First-principles data

Q: What does r2SCAN on HSE06 geometries give for Si on Zr's site in monoclinic ZrO2 (P21/c) (charge -1, spin 1/2, about C1 symmetry)?
A: The N↑ − N↓ summed over all O atoms is 0.33 electrons, the N↑ − N↓ summed over all Si atoms is 0.61 electrons and the N↑ − N↓ summed over all Zr atoms is 0.06 electrons.